First-principles data

compound & case & method & remark & result \\
\hline
antiparallel bilayer of PtS2 on H-MoTe2 midway between AbA BaC and AbA CbA stacking & site letters run upward, cations lowercase and anions uppercase, layers constrained to equal in-plane lattice constants & r2SCAN+rVV10 & not checked against measurements & ΔE$_{tot}$ w.r.t. AbA BaC stacking 24.36 meV per unit cell; vertical separation between the closest atomic planes of neighboring layers 3.374 Å; electrostatic potential difference (vacuum above minus vacuum below) -249.0 mV \\
antiparallel bilayer of SnS2 on H-MoTe2 with its upper layer shifted 5/12 of the cell's long diagonal from AbA AcB stacking & sites lettered from the bottom, anions in capitals, strained to a common lattice, AbA BaC is at 1/3 & r2SCAN+rVV10 & not checked against measurements & ΔE$_{tot}$ w.r.t. AbA BaC stacking 11.94 meV per unit cell; vertical separation between the closest atomic planes of neighboring layers 3.351 Å; electrostatic potential difference (vacuum above minus vacuum below) -98.6 mV \\
antiparallel bilayer of CdI2-type ZnCl2 on H-MoTe2 midway between AbA BaC and AbA CbA stacking & site letters run upward, cations lowercase and anions uppercase, layers constrained to equal in-plane lattice constants & optB86b-vdW & not checked against measurements; sensitive to the choice of valence shells & ΔE$_{tot}$ w.r.t. AbA BaC stacking 13.57 meV per unit cell; vertical separation between the closest atomic planes of neighboring layers 3.475 Å \\
antiparallel bilayer of MgCl2 on H-MoTe2 with its upper layer shifted 5/12 of the cell's long diagonal from AbA AcB stacking & sites lettered from the bottom, anions in capitals, strained to a common lattice, AbA BaC is at 1/3 & r2SCAN+rVV10 & not checked against measurements & ΔE$_{tot}$ w.r.t. AbA BaC stacking 6.46 meV per unit cell; vertical separation between the closest atomic planes of neighboring layers 3.514 Å; electrostatic potential difference (vacuum above minus vacuum below) 145.9 mV \\